amorphous InGaZnO4 cooled from the melt at 270 K/ps, O atom (bonded to 2 In and 2 Zn; 3.24 Å from the defect) at interstitial H (charge -1; as H on metal; nearest metals Ga at 1.5 Å, Zn at 2.5 Å, In at 2.6 Å, Zn at 2.9 Å and In at 3.3 Å)
functional: r2SCAN meta-GGA
remark: such values missed their lab check; a learned potential made the glass; usually not the lowest form at this charge; the sign means little, as η is near 1
quadrupole coupling C_Q of ¹⁷O: -2.15 MHz
field-gradient asymmetry η: 0.99

a-In–Ga–Zn–O with cation ratio In:Ga:Zn = 2:2:1, O atom (bonded to 4 In at 2.11 to 2.28 Å), defect-free, melt-quenched sample 2
functional: r2SCAN with semicore states
remark: such values missed their lab check; a learned potential made the glass
quadrupole coupling C_Q of ¹⁷O: 1.83 MHz

a-In–Ga–Zn–O with cation ratio In:Ga:Zn = 2:1:3, O atom (bonded to 2 In and 2 Zn; 2.81 Å from the defect) at interstitial H (charge -1; as a hydroxyl; nearest metals In at 2.5 Å, Zn at 2.7 Å, In at 2.8 Å, In at 2.8 Å and In at 3.1 Å)
functional: LAK on r2SCAN geometries
remark: such values missed their lab check; a learned potential made the glass; it may ionize in a larger cell; metals trap two of the electrons, and in HSE06 such forms are almost never as stable as charge +1; includes a lasting rearrangement of the glass
quadrupole coupling C_Q of ¹⁷O: -0.98 MHz

a-In–Ga–Zn–O with cation ratio In:Ga:Zn = 5:1:3, O atom (bonded to 2 In and 2 Zn; 3.03 Å from the defect) at an O vacancy holding one H (charge +1; as H on metal; the missing O was bonded to 3 In and 1 Zn; nearest metals Zn at 1.8 Å, In at 2.2 Å, In at 2.3 Å, In at 2.5 Å and In at 3.6 Å)
functional: HSE06 on r2SCAN geometries
remark: such values missed their lab check; a learned potential made the glass; the sign means little, as η is near 1
quadrupole coupling C_Q of ¹⁷O: -2.35 MHz

a-In–Ga–Zn–O with cation ratio In:Ga:Zn = 3:1:1, O atom (bonded to 4 In at 2.10 to 2.28 Å), defect-free, melt-quenched sample 2
functional: LAK on r2SCAN geometries
remark: such values missed their lab check; a learned potential made the glass
quadrupole coupling C_Q of ¹⁷O: 2.59 MHz

non-crystalline Ga-Zn oxide of metal composition Ga:Zn = 1:1, O atom (bonded to 3 Ga; 3.14 Å from the defect) at an O vacancy (charge +2; the missing O was bonded to 2 Ga and 1 Zn; nearest metals Zn at 2.7 Å, Ga at 2.7 Å, Ga at 3.1 Å, Zn at 3.7 Å and Ga at 3.8 Å)
functional: r2SCAN meta-GGA
remark: such values missed their lab check; a learned potential made the glass
quadrupole coupling C_Q of ¹⁷O: 3.73 MHz
field-gradient asymmetry η: 0.48

amorphous In-Ga-Zn oxide (In:Ga:Zn = 4:2:3), O atom (neighbours Zn at 2.00 Å (which has 5 O), In at 2.11 Å (5 O), In at 2.12 Å (5 O), Ga at 2.15 Å (4 O); 2.66 Å from the defect) at an O vacancy holding one H (charge +1; as H on metal; the missing O was bonded to 2 In and 1 Ga; nearest metals Ga at 1.7 Å, In at 2.2 Å, In at 2.3 Å, Zn at 2.7 Å and Zn at 3.5 Å)
functional: r2SCAN meta-GGA
remark: such values missed their lab check; a learned potential made the glass
quadrupole coupling C_Q of ¹⁷O: -2.81 MHz
field-gradient asymmetry η: 0.70

a-In–Ga–Zn–O with cation ratio In:Ga:Zn = 3:1:2, O atom (bonded to 3 In and 1 Zn; 3.45 Å from the defect) at interstitial H (charge +1; as a hydroxyl; nearest metals Zn at 2.4 Å, In at 2.5 Å, Ga at 2.6 Å, Ga at 2.9 Å and In at 2.9 Å)
functional: HSE06 on r2SCAN geometries
remark: such values missed their lab check; a learned potential made the glass; includes a lasting rearrangement of the glass
quadrupole coupling C_Q of ¹⁷O: -2.76 MHz

non-crystalline Ga-Zn oxide of metal composition Ga:Zn = 1:5, O atom (bonded to 1 Ga and 3 Zn; 2.61 Å from the defect) at an O vacancy (charge 0; the missing O was bonded to 1 Ga and 3 Zn; nearest metals Zn at 1.3 Å, Zn at 1.6 Å, Zn at 1.8 Å, Ga at 2.3 Å and Zn at 3.3 Å)
functional: HSE06 on r2SCAN geometries
remark: such values missed their lab check; a learned potential made the glass
quadrupole coupling C_Q of ¹⁷O: -3.35 MHz

a-In–Ga–Zn–O with cation ratio In:Ga:Zn = 1:1:2, O atom (bonded to 1 In and 3 Zn; 3.50 Å from the defect) at an O vacancy holding one H (charge -1; as H on metal; the missing O was bonded to 1 In, 1 Ga and 2 Zn; nearest metals Zn at 2.0 Å, Ga at 2.0 Å, In at 2.1 Å, Zn at 2.3 Å and Zn at 3.4 Å)
functional: LAK on r2SCAN geometries
remark: such values missed their lab check; a learned potential made the glass; it may ionize in a larger cell; metals trap two of the electrons, and in HSE06 such forms are almost never as stable as charge +1
quadrupole coupling C_Q of ¹⁷O: 1.40 MHz

a-In–Ga–Zn–O with cation ratio In:Ga:Zn = 2:1:1, O atom (bonded to 1 In and 2 Ga at 1.82 to 2.16 Å), defect-free, melt-quenched sample 7
functional: HSE06 on r2SCAN geometries
remark: such values missed their lab check; a learned potential made the glass
quadrupole coupling C_Q of ¹⁷O: 5.77 MHz

non-crystalline In-Zn oxide of metal composition In:Zn = 5:1, O atom (bonded to 4 In; 2.79 Å from the defect) at interstitial H (charge -1; as H on metal; nearest metals In at 1.9 Å, In at 2.0 Å, In at 2.2 Å, In at 3.2 Å and Zn at 3.3 Å)
functional: HSE06 on r2SCAN geometries
remark: such values missed their lab check; a learned potential made the glass; usually not the lowest form at this charge
quadrupole coupling C_Q of ¹⁷O: 2.24 MHz